With RPBE ΔSCF on r2SCAN+rVV10 geometries, we obtain for a surface Rh atom (bonded to H and 9 Rh, and to S of the adsorbate; 0.1 Å above the adsorbate-free surface's top heavy atom) beside reacted MeSH (split into CH3S (on Rh) and H (on Rh)) on clean Rh(111) surface (coverage = 1.01/nm2) (remark: its lab check passed, but had no case like this; other products may be lower) a Rh 3d5/2 binding energy (referenced to the Fermi level, calibrated to one measured line) of 307.09 eV and a Rh 3d5/2 core-level shift with respect to the substrate line of -0.13 eV.